Ga2AlAs2P (No. 156)
functional: PET-OMAD-S (machine-learned potential)
elastic constant C44: 31.18 GPa
Poisson's ratio (Hill average): 0.268
Vickers hardness (empirical estimate): 5.725 GPa
longitudinal speed of sound in a polycrystal: 5.219 km/s
transverse speed of sound in a polycrystal: 2.939 km/s
elastic Debye temperature: 348.0 K

PtCd8 (I4/mmm)
functional: PET-OMAD-S (machine-learned potential)
remark: doubtful: the cell is unstable against strain in DFT
elastic constant C44: 11.30 GPa
Poisson's ratio (Hill average): 0.424
longitudinal speed of sound in a polycrystal: 3.099 km/s
transverse speed of sound in a polycrystal: 1.124 km/s
elastic Debye temperature: 141.5 K

ZnAuSb (No. 186)
functional: MACE-MPA-0 (machine-learned potential)
elastic constant C44: 7.97 GPa
Poisson's ratio (Hill average): 0.425
longitudinal speed of sound in a polycrystal: 2.779 km/s
transverse speed of sound in a polycrystal: 1.006 km/s
elastic Debye temperature: 120.5 K

Ce2CuO4 (I4/mmm)
functional: SevenNet-l3i5 (machine-learned potential)
elastic constant C44: 18.54 GPa
Poisson's ratio (Hill average): 0.349
longitudinal speed of sound in a polycrystal: 5.031 km/s
transverse speed of sound in a polycrystal: 2.424 km/s
elastic Debye temperature: 341.1 K